Simulation summary

When Sr2AuGa7 in P-4m2 is calculated with r2SCAN, the theoretical band gap is 0.00 eV.